First-principles data

When Na3LiSe2 (P-4m2) is calculated with DFT (PBEsol), the total (electronic + ionic) dielectric constant is 8.7. We ran DFT (PBEsol) on K2BaSrSb2 (P-4m2) (remark: doubtful) and found that its total (electronic + ionic) dielectric constant is 9.8. When SrCuTeF (P4/nmm) ([100] axis strained uniaxially by +1.2%) is calculated with DFT (PBEsol), the total (electronic + ionic) dielectric constant is 13.9. When ScCu3In2O6 (P-3m1) is calculated with DFT (PBEsol) (remark: doubtful), the total (electronic + ionic) dielectric constant is 10.7. When tetragonal KN3 is calculated with r2SCAN meta-GGA, the total (electronic + ionic) dielectric constant is 5.2. Experiment gives KN3 (I4/mcm) a static permittivity of 6.9. When AsNO (P32) is calculated with r2SCAN meta-GGA, the total (electronic + ionic) dielectric constant is 8.7. When Sr2H3Br (P-3m1) (at the lattice parameters of Ba2H3Br) is calculated with DFT (PBEsol), the total (electronic + ionic) dielectric constant is 24.5. We ran r2SCAN meta-GGA on Cs2GeF2Cl4 (I4/mmm) (P = 1 GPa) and found that its total (electronic + ionic) dielectric constant is 5.3. When Föppl-structure LiO is calculated with r2SCAN meta-GGA, the total (electronic + ionic) dielectric constant is 8.6. We ran r2SCAN meta-GGA on Ag2AlGaS3Te (P1) and found that its total (electronic + ionic) dielectric constant is 9.2. We ran DFT (PBEsol) on CdS (P42/mnm) ([110] axis strained uniaxially by -1.2%) (remark: doubtful) and found that its total (electronic + ionic) dielectric constant is 9.1. In experiments on unstrained CdS (P63mc), the static permittivity is 9.02 (300 K, for shear acoustic mode). We ran DFT (PBEsol) on Sr2SeTe (P4/mmm) and found that its total (electronic + ionic) dielectric constant is 13.2. We ran DFT (PBEsol) on Al4PAsSb2 (Amm2) (remark: doubtful) and found that its total (electronic + ionic) dielectric constant is 12.6. We ran r2SCAN meta-GGA on SrTiO3 (P21/m) and found that its total (electronic + ionic) dielectric constant is 9.9. As measured, SrTiO3 (Pm-3m) has a static permittivity of 300 (microwave). We ran DFT (PBEsol) on HfSi5C6 (R3) (ε_biax = +3% in the (0001) plane) and found that its total (electronic + ionic) dielectric constant is 15.2. When wolframite-type ScTaO4 ([010] axis strained uniaxially by -1%) is calculated with r2SCAN meta-GGA, the total (electronic + ionic) dielectric constant is 22.2. When AcZn2PN4 (I-42m) is calculated with DFT (PBEsol), the total (electronic + ionic) dielectric constant is 16.7. We ran r2SCAN+D3(BJ) on MgAl2Se4 (I-4) and found that its total (electronic + ionic) dielectric constant is 7.4. When SrNiF6 (R-3m) (-3% biaxial strain in the (11-20) plane) is calculated with r2SCAN meta-GGA, the total (electronic + ionic) dielectric constant is 8.7. We ran DFT (PBEsol) on K2In2Si3GeO12 (P1) and found that its total (electronic + ionic) dielectric constant is 7.7. We ran r2SCAN+D3(BJ) on PoGa2Se4 (I4/m) and found that its total (electronic + ionic) dielectric constant is 14.8. We ran r2SCAN+D3(BJ)-ATM on RbLiBr2 (Immm) (P = 3 GPa) and found that its total (electronic + ionic) dielectric constant is 5.1. When BaAu2O4 (I41/a) is calculated with DFT (PBEsol), the total (electronic + ionic) dielectric constant is 10.8. When Na2LiRhCl6 (R3) (+0.8% uniaxial strain along [0001]) is calculated with r2SCAN meta-GGA, the total (electronic + ionic) dielectric constant is 5.5.